First-principles data

| compound | space group | method | result |
|---|---|---|---|
| CaY2GeC | P4/mmm | r2SCAN meta-GGA | imaginary part of the interband dielectric function at 3 eV 15; imaginary part of the interband dielectric function at 5 eV 6.6 |
| BiSn<sub>3</sub>Pd<sub>12</sub> | #123 | r2SCAN meta-GGA | imaginary part of the interband dielectric function at 0.5 eV 29; imaginary part of the interband dielectric function at 0.75 eV 34; imaginary part of the interband dielectric function at 1 eV 46; imaginary part of the interband dielectric function at 1.25 eV 57; imaginary part of the interband dielectric function at 1.5 eV 50; imaginary part of the interband dielectric function at 2 eV 32 |
| Pd<sub>12</sub>ZrLa<sub>3</sub> | #123 | r2SCAN meta-GGA | imaginary part of the interband dielectric function at 3 eV 19; imaginary part of the interband dielectric function at 5 eV 12 |
| Ni5RuAl6 | Cmmm | r2SCAN meta-GGA | imaginary part of the interband dielectric function at 3 eV 9.6; imaginary part of the interband dielectric function at 5 eV 11 |
| ZnCuZr<sub>2</sub> | #123 | r2SCAN meta-GGA | imaginary part of the interband dielectric function at 0.5 eV 36; imaginary part of the interband dielectric function at 0.75 eV 36; imaginary part of the interband dielectric function at 1 eV 35; imaginary part of the interband dielectric function at 1.25 eV 29; imaginary part of the interband dielectric function at 1.5 eV 24; imaginary part of the interband dielectric function at 2 eV 21 |
| Au<sub>2</sub>Ag<sub>6</sub>Pd | #12 | r2SCAN meta-GGA | imaginary part of the interband dielectric function at 3 eV 4.8; imaginary part of the interband dielectric function at 5 eV 3.7 |
| AgIn5 | P4/mmm | r2SCAN meta-GGA | imaginary part of the interband dielectric function at 0.5 eV 108; imaginary part of the interband dielectric function at 0.75 eV 67; imaginary part of the interband dielectric function at 1 eV 45; imaginary part of the interband dielectric function at 1.25 eV 33; imaginary part of the interband dielectric function at 1.5 eV 29; imaginary part of the interband dielectric function at 2 eV 13 |
| YNiCu2Ga | Imm2 | r2SCAN meta-GGA | imaginary part of the interband dielectric function at 0.5 eV 114; imaginary part of the interband dielectric function at 0.75 eV 65; imaginary part of the interband dielectric function at 1 eV 36; imaginary part of the interband dielectric function at 1.25 eV 23; imaginary part of the interband dielectric function at 1.5 eV 18; imaginary part of the interband dielectric function at 2 eV 14 |
| Y5CuTe4 | I4/m | r²SCAN+rVV10 | imaginary part of the interband dielectric function at 0.5 eV 39; imaginary part of the interband dielectric function at 0.75 eV 31; imaginary part of the interband dielectric function at 1 eV 23; imaginary part of the interband dielectric function at 1.25 eV 15; imaginary part of the interband dielectric function at 1.5 eV 8.3; imaginary part of the interband dielectric function at 2 eV 7.2 |
| LaCa<sub>2</sub>N | #129 | r²SCAN+rVV10 | imaginary part of the interband dielectric function at 0.5 eV 49; imaginary part of the interband dielectric function at 0.75 eV 22; imaginary part of the interband dielectric function at 1 eV 16; imaginary part of the interband dielectric function at 1.25 eV 13; imaginary part of the interband dielectric function at 1.5 eV 11; imaginary part of the interband dielectric function at 2 eV 4.2 |
| PtScP | #11 | r2SCAN meta-GGA | imaginary part of the interband dielectric function at 0.5 eV 29; imaginary part of the interband dielectric function at 0.75 eV 15; imaginary part of the interband dielectric function at 1 eV 15; imaginary part of the interband dielectric function at 1.25 eV 16; imaginary part of the interband dielectric function at 1.5 eV 15; imaginary part of the interband dielectric function at 2 eV 19 |
| GaRuNiHf | #216 | r2SCAN meta-GGA | imaginary part of the interband dielectric function at 0.5 eV 35; imaginary part of the interband dielectric function at 0.75 eV 37; imaginary part of the interband dielectric function at 1 eV 17; imaginary part of the interband dielectric function at 1.25 eV 17; imaginary part of the interband dielectric function at 1.5 eV 19; imaginary part of the interband dielectric function at 2 eV 17 |